Task: estimate the ωB97M-V/SMD//B3LYP-D4 with 12 explicit outer waters and a learned potential's vibrations result for the aqueous conversion of [Cu(C2H4NO2)(H2O)4]⁺ (octahedral, doublet, ligand bound by 1 amine N and 1 carboxyl O) to [Cu(C2H4NO2)(H2O)3]⁺ (square pyramidal, doublet, ligand bound by 1 amine N and 1 carboxyl O) (balanced by liquid water; ligand, in any protonation state: glycinate) (remark: not checked against measurements; unsure by about 10 kJ/mol).
Answer: ΔG⦵ at 25 °C 17.0 kJ mol⁻¹

Q: What does LDA give for a bilayer of H-WSTe (Te-W-S from the bottom) on MoSe2 in AbA CbC stacking (sites lettered from the bottom, anions in capitals, strained to a common lattice) (remark: not checked against measurements)?
A: The energy measured from that of the AbA BaB registry is 55.11 meV per unit cell, the vertical separation between the closest atomic planes of neighboring layers is 3.483 Å, the change in electrostatic potential from the bottom vacuum to the top vacuum is -1172.2 mV, the rigid-layer shear mode frequency is 6.8 cm-1 and the out-of-plane rigid-layer mode frequency is 22.9 cm-1.

Q: What does ωB97X-D3(BJ) give for gaseous GeF2Br⁻ (singlet, anion of: bromodifluorogermyl radical)?
A: The Ge partial atomic charge (Hirshfeld) is 0.10 e, the Hirshfeld atomic charge of each F is -0.34 e and the Br partial atomic charge (Hirshfeld) is -0.42 e.

Q: What does r²SCAN give for a Zn atom (bonded to 4 O at 1.90 to 2.08 Å) in amorphous gallium zinc oxide with an atomic Ga:Zn ratio of 2:1 (quenched structure 1, no defects) (remark: such values missed their lab check; a learned potential made the glass)?
A: The ⁶⁷Zn quadrupolar coupling constant C_Q is -16.0 MHz and the EFG asymmetry parameter η is 0.65.

Q: What does r2SCAN-D4/SMD//B3LYP-D4 give for the aqueous cleavage of the Si-N bond of Si(NH2)-NH at a corner of the cage Si4(NH)6, whose other corners bear H (a cluster model of silicon nitride) by acid hydrolysis with H3O⁺ (3 further explicit waters, etchant at 1 mol/L, associative path) (remark: this method missed its lab check; the change with temperature is unreliable; ωB97M-V's Si-N barriers are far below those from measured etch rates)?
A: The log10 k (Eyring, per bond, k in s⁻¹, 80 °C, 1 M etchant) is 10.3 and the log10 k (Eyring, per bond, k in s⁻¹, 160 °C, 1 M etchant) is 10.3.

Task: estimate the rev-vdW-DF2//r2SCAN+rVV10 result for the reaction TiCl4 → TiCl3* + Cl* (dissociative adsorption) on adsorbate-free Ru(0001) (1.01 nm² supercell) (remark: not checked against measurements; other bonds change too).
Answer: reaction energy with the separated reactants as the zero of energy, to the product -2.93 eV

Q: What does ωB97M(2)//PBE0-D3(BJ) give for the gas-phase reaction Ni(CO)3(thf) → Ni(CO)2(thf) + CO (thf: tetrahydrofuran) (remark: this method missed its lab check)?
A: The BDE_298 is 128.4 kJ mol⁻¹.

Task: estimate the scalar-relativistic r2SCAN result for the Se–Nb pair (neutral atoms, isolated) (lowest state found, repulsive part of V(R), classical collision of moving Se with stationary Nb, lab-frame projectile energy) (remark: not checked against measurements).
Answer: nuclear stopping power per unit atomic number density at 185 eV 425 eV Å², nuclear stopping power per unit atomic number density at 555 eV 790 eV Å², nuclear stopping power per unit atomic number density at 1850 eV 1390 eV Å² and nuclear stopping power per unit atomic number density at 5550 eV 2230 eV Å²

Task: estimate the B2GP-PLYP-D3(BJ)//ωB97X-D3(BJ) result for the gas-phase dissociative ionization e⁻ + EtOH → CH2OH⁺ + CH3 + 2 e⁻ (parent molecule: ethanol) (remark: this method's mean absolute error is over its lab check's limit).
Answer: thermochemical onset at 0 K 11.10 eV

Q: What does r2SCAN+rVV10 give for the etch step (*CH2)2(*O)SiF + HF(g) → (*CH2)(*O)SiF2 + *CH3 (HF breaking the Si-C back bond; CH2 in place of two of the site's O neighbours) on α-cristobalite SiO2(101) with 4.9 single silanols per nm² (1.63 nm² cell)?
A: The Si-F separation at the saddle point (bond formed in the reaction) is 1.92 Å, the C-H separation at the saddle point (bond formed in the reaction) is 1.38 Å, the fluorine-hydrogen distance in the transition-state geometry, for the bond that breaks is 1.15 Å, the silicon-carbon distance in the transition-state geometry, for the bond that breaks is 2.09 Å and the ν_imag of the transition state (lower bound) is 857 cm-1.

Task: estimate the scalar-relativistic ωB97M-V result for the O–Ni pair (neutral atoms, isolated) (lowest state found, impact parameter b = 0, vs. Ecm) (remark: not checked against measurements).
Answer: r_min(E = 1 eV) 1.258 Å, r_min(E = 3 eV) 1.211 Å, r_min(E = 10 eV) 1.105 Å, r_min(E = 30 eV) 0.949 Å, r_min(E = 100 eV) 0.736 Å and r_min(E = 300 eV) 0.552 Å

Task: estimate the GGA-PBEsol result for the step edge parallel to [1-11] between (110) terraces of nickel monoaluminide (NiAl) in Pm-3m, no. 221 (mean for Al atoms coordinated by 10 atoms within 2.98 Å, non-reconstructed (4 3 -1) vicinal with single-height steps separating terraces of width 8.2 Å).
Answer: displacement Δz from the ideal bulk site along the outward normal of the vicinal surface 0.09 Å and mean signed deviation of bond lengths from their bulk values 0.6 %